thermal ALD of Rh on Rh(111) from Rh(CH2CHCH2)3, then (CH3)2NNH2, doses: 10 Pa for 2 s then 100 Pa for 10 s, with 5 s purges by a mean-field microkinetic model on rev-vdW-DF2 (worse than guessing on published processes) (remark: this model missed its lab check; the model has no sink for the precursor's carbon, so any that stays limits growth; self-limited growth, with solid C favoured) => net growth per cycle (GPC) of Rh at 200 °C 0.22 atoms/nm², net growth per cycle (GPC) of Rh at 300 °C 1.1 atoms/nm², net growth per cycle (GPC) of Rh at 400 °C 1.4 atoms/nm²